With rev-vdW-DF2//r²SCAN+rVV10, we obtain for the reaction SiH2Cl2(g) → SiHCl2* + H* (dissociative adsorption) at the two atoms of one dimer (bare Si and bare Si) on clean Si(001)-2×1, with one Ge atom just under the site (2.36 nm² cell) (remark: r2SCAN+rVV10 missed its lab check on barriers) a ΔE‡ (from the adsorbed state) of 0.29 eV, a ΔE_TS with reactants at infinite separation as reference of -0.17 eV, a reverse barrier of 2.01 eV and an overall energy barrier (largest rise from any state to a later one) of 0.29 eV.
Calculations on the etch step (*O)2Si(CH3)2 + HCl(g) → (*O)2SiCl(CH3) + CH4(g) (HCl replacing CH3) on a-SiO2 with a surface Si-CH3 concentration of 4.1 × 10¹⁴ cm⁻² (central Si with r(Si–O) = 1.64, 1.65 Å and r(Si–C) = 1.84, 1.85 Å before reaction, scissile bond 1.84 Å, A_cell = 1.45 nm²) with HSE06-D3(BJ)//r²SCAN+rVV10 with a ωB97M-V cluster correction (remark: r2SCAN+rVV10 missed its lab check on barriers; may include the release of crowding strain; one patch of a glass that a learned potential made; one site of one small amorphous model) yield a barrier height ΔE‡ above the adsorbed pre-reaction complex of 1.92 eV, a saddle-point energy relative to the separated-reactant asymptote of 1.62 eV and a reverse barrier from the adsorbed products of 3.14 eV.
Calculations on the reaction MoCp2H2 → MoH2(C5H5)* + C5H5* (MoCp2H2 = bis(cyclopentadienyl)dihydridomolybdenum) on bare Cu(111) (0.88 nm² cell) with RPBE//r²SCAN+rVV10 (remark: r2SCAN+rVV10 missed its lab check on barriers; a higher saddle may lie on the way; the saddle covers only part of the step) yield a barrier height measured from the adsorbed state of 1.57 eV and a ΔE‡ relative to the separated reactants of 1.95 eV.
With ωB97M-V//r²SCAN+rVV10, we obtain for the reaction N-H* + Ru(EtCp)(dmpd) → N-Ru(EtCp)* + Hdmpd (first ligand exchange; dmpd = 2,4-dimethylpentadienyl) on β-Si3N4(0001) with 6.0 NH2 and 6.0 NH per nm² (1.50 nm² cell) (remark: r2SCAN+rVV10 missed its lab check on barriers) a ΔE‡ (from the adsorbed state) of 2.12 eV, a ΔE_TS with reactants at infinite separation as reference of 1.32 eV, a reverse barrier from the adsorbed products of 0.64 eV and a ΔE‡_overall, largest rise from any state to a subsequent one, desorption step included of 2.12 eV.
With rev-vdW-DF2//r²SCAN+rVV10, we obtain for the etch step *Hf + *OH + HCl(g) → *Hf-Cl + H2O(g) (HCl turning OH into H2O) on aminated monoclinic HfO2(001), with 3.8 bridging NH2 and 3.8 bridging OH per nm² (periodic surface cell, 1.06 nm² in area) (remark: not checked against measurements; the surface is metastable, as it has a lower form) a barrier height measured from the adsorbed state of 0.12 eV and a saddle-point energy relative to the separated reactants of -0.13 eV.
Calculations on the reaction SiH3(g) + H* → SiH4(g) (abstraction by a radical) at a surface Si atom on Si(110) surface with H termination (slab model with a 1.25 nm² lateral cell) with r²SCAN+rVV10 (remark: this method missed its lab check on barriers; no saddle was found; the barrier from the intact adsorbed state is unknown) yield an activation barrier from the start of the path of 0.00 eV and a ΔE‡_overall, largest rise from any state to a subsequent one, desorption step included of 0.14 eV.
With ωB97M-V//r²SCAN+rVV10, we obtain for the reaction N-H* + N-AlEt2* → (N)2AlEt* + C2H6 (later ligand exchange; following N-H* + AlEt3 → N-AlEt2* + C2H6; the grafted Al is bonded to one N and one NH2 of the surface) on AlN(10-10), with one NH2 on each top Al and one H on each top N (0.93 nm² cell) (remark: r2SCAN+rVV10 missed its lab check on barriers; a higher saddle may lie on the way; a lower path may exist) a forward reaction barrier, E_a,fwd of 1.54 eV and a reverse barrier from the adsorbed products of 1.04 eV.
With rev-vdW-DF2//r²SCAN+rVV10, we obtain for the reaction C3H9OSi* + H* → C3H10OSi at a full inhibitor layer of (dimethylamino)trimethylsilane (bound by SiMe3(NMe2) + H* → SiC3H9* + C2H7N; 2.5 per nm²) on NH2/OH/NH-terminated amorphous Si2N2O (1.7, 3.4 and 3.4 groups/nm², respectively) (1.18 nm² of surface per supercell) (remark: r2SCAN+rVV10 missed its lab check on layers' densities and losses; from a constrained structure, not a true saddle; its edge-sharing tetrahedra may be unusually reactive; one patch of a glass that a learned potential made; the slab has a lower form) an activation energy (E_act) of 3.35 eV.
With RPBE//r²SCAN+rVV10, we obtain for the etch step *NH + HBr(g) → Br (on 1 Ga) + *NH-H (HBr splitting its H-Br bond) on GaN(10-10) with each surface Ga terminated by one F and each surface N by one H (simulation box with 0.99 nm² in-plane area) (remark: not checked against measurements) a barrier height ΔE‡ above the adsorbed pre-reaction complex of 2.14 eV, a saddle-point energy relative to the separated-reactant asymptote of 2.14 eV and a reverse barrier of 0.51 eV.
With HSE06-D3(BJ)//r²SCAN+rVV10 with a CCSD(T) cluster correction, we obtain for the etch step (*Ge)(*GeH)2GeH + HF(g) + H2O(g) → (*Ge)(*GeH)2GeF + H2(g) + H2O(g) (HF replacing H, with H2O as the proton's relay) on Ge(110), with one H on each top Ge atom (1.36 nm² cell) (remark: r2SCAN+rVV10 missed its lab check on barriers) a barrier height ΔE‡ above the adsorbed pre-reaction complex of 2.03 eV, a saddle-point energy relative to the separated-reactant asymptote of 1.44 eV and a reverse barrier from the adsorbed products of 2.03 eV.
Calculations on the reaction PH3(g) + H* → PH2* + H2(g) (exchange with a surface group; the molecule's H atom bonds to the surface group's H atom, and the rest of the molecule stays on the surface) at a surface P atom on H-terminated GaP(001)-(2×2) (one hydrogen bonded to each dimer, in-plane cell area 1.18 nm²) with HSE06-D3(BJ)//r²SCAN+rVV10 (remark: not checked against measurements) yield a ΔE‡ (from the adsorbed state) of 2.06 eV, a ΔE_TS with reactants at infinite separation as reference of 1.62 eV, a reverse barrier from the adsorbed products of 1.36 eV and a ΔE‡_overall, largest rise from any state to a subsequent one, desorption step included of 2.06 eV.
With optB88-vdW//r²SCAN+rVV10, we obtain for the reaction HfCp2Cl2 → Hf(C5H5)2Cl* + Cl* (HfCp2Cl2 = dichlorobis(cyclopentadienyl)hafnium) on a-Al2O3 (7.2 OH/nm²) (1.11 nm² of surface per supercell) (remark: r2SCAN+rVV10 missed its lab check on barriers; one patch of a glass that a learned potential made; the slab has a lower form) a barrier height measured from the adsorbed state of 0.17 eV and a ΔE‡ relative to the separated reactants of -1.32 eV.
Calculations on the reaction CH3* + H* → CH4(g) (recombinative desorption) at two top atoms that surface each other across a trough (Ga-CH3 and As-H) on otherwise clean GaAs(110) surface (slab model with a 1.35 nm² lateral cell) with HSE06-D3(BJ)//r²SCAN+rVV10 (remark: r2SCAN+rVV10 missed its lab check on barriers) yield a forward reaction barrier, E_a,fwd of 1.17 eV and a reverse barrier from the adsorbed products of 1.93 eV.
Calculations on the reaction SiH2(g) + H* → SiH3* (insertion in a surface bond) at a surface Si atom on hydrogen-covered silicon (001)-2×1 surface with a single subsurface phosphorus atom immediately under the reacting site (slab model with a 2.36 nm² lateral cell) with r²SCAN+rVV10 (remark: not checked against measurements; no saddle was found) yield an activation barrier from the start of the path of 0.00 eV.
Calculations on the ligand transfer F* + TiCl4 → Cl* + TiFCl3, which hands Cl to a top Ga atom (originally bonded to 5 F) on GaF3(01-12) slab at its fivefold-coordinated site (periodic surface cell, 2.01 nm² in area) with HSE06-D3(BJ)//r²SCAN+rVV10 (remark: r2SCAN+rVV10 missed its lab check on barriers; no saddle was found; the ligand ends on another atom) yield a barrier height measured from the adsorbed state of 0.99 eV and a max_(i<j) (E_j − E_i) along the reaction path, including desorption of 0.99 eV.
With optB88-vdW//r²SCAN+rVV10, we obtain for the reaction WOCl4 → WOCl3* + Cl* at a full inhibitor layer of butanethiol (bound by BuSH → C4H9* + S* + ½ H2; 2.7 per nm²) on clean W(110) surface (1.48 nm² of surface per supercell) (remark: not checked against measurements; an unconfirmed saddle; the adsorbed precursor is ionized, so this holds only at about one per cell; the inhibitors move aside, over an unknown barrier; the top may be a constrained point on the way into the layer) a barrier height measured from the adsorbed state of 0.59 eV.